We ran r²SCAN+rVV10 on a free-standing (010) slab of monoclinic (P21/c) Hf₀.₅Zr₀.₅O₂ with 6 cation layers (Hf and Zr in alternate planes, at -3% biaxial strain, bare) (remark: not checked against measurements) and found that its average cation Bader charge in cation layer 1 (counted from the surface with the higher vacuum level) is 2.60 e, its average cation Bader charge in cation layer 2 (counted from the surface with the higher vacuum level) is 2.64 e, its average cation Bader charge in cation layer 3 (counted from the surface with the higher vacuum level) is 2.65 e, its average cation Bader charge in cation layer 4 (counted from the surface with the higher vacuum level) is 2.65 e, its average cation Bader charge in cation layer 5 (counted from the surface with the higher vacuum level) is 2.64 e and its average cation Bader charge in cation layer 6 (counted from the surface with the higher vacuum level) is 2.60 e.

When a freestanding (111)-oriented HfO₂ thin film 2 cation layers thick, cut from the ferroelectric orthorhombic Pca2_1 phase (polar axis c, with 4 H2O taken up on each face and 1 × (H⁺ taken off on the positive face and H⁺ added on the negative face) per 45 Å² cell) is calculated with r²SCAN+rVV10 (remark: not checked against measurements), the average cation Bader charge in cation layer 1 (counted from the positive polar surface) is 2.66 e and the average cation Bader charge in cation layer 2 (counted from the positive polar surface) is 2.66 e.

When an unsupported (100) nanosheet comprising 2 cationic layers of c-ZrO₂ (Fm-3m) (bare, held to its symmetry) is calculated with r²SCAN+rVV10 (remark: not checked against measurements; keeps its phase only while its symmetry is held), the mean Bader charge of the cations in cation layer 1, counted inward from the surface and averaged over the two faces is 2.60 e.

We ran r²SCAN+rVV10 on a free-standing α-Ga₂O₃(0001) slab (corundum, R-3c) with 10 cation layers (indexed on a 5.0 × 5.0 × 13.4 Å cell, bare) (remark: not checked against measurements) and found that its mean Bader charge of the cations in cation layer 1, counted inward from the surface and averaged over the two faces is 1.91 e, its mean Bader charge of the cations in cation layer 2, counted inward from the surface and averaged over the two faces is 1.98 e, its mean Bader charge of the cations in cation layer 3, counted inward from the surface and averaged over the two faces is 1.97 e, its mean Bader charge of the cations in cation layer 4, counted inward from the surface and averaged over the two faces is 1.98 e and its mean Bader charge of the cations in cation layer 5, counted inward from the surface and averaged over the two faces is 1.98 e.

We ran r²SCAN+rVV10 on a free-standing α-Al₂O₃(01-12) slab (corundum, R-3c) with 3 cation layers (indexed on a 4.8 × 4.8 × 13.0 Å cell, bare) (remark: not checked against measurements) and found that its average cation Bader charge in cation layer 1 (counted from the surface with the higher vacuum level) is 2.48 e, its average cation Bader charge in cation layer 2 (counted from the surface with the higher vacuum level) is 2.51 e and its average cation Bader charge in cation layer 3 (counted from the surface with the higher vacuum level) is 2.50 e.

When a free-standing rutile (P42/mnm) TiO₂(100) slab with 3 cation layers (bare) is calculated with r²SCAN+rVV10 (remark: not checked against measurements), the mean Bader charge of the cations in cation layer 1, counted inward from the surface and averaged over the two faces is 2.28 e and the mean Bader charge of the cations in cation layer 2, counted inward from the surface and averaged over the two faces is 2.37 e.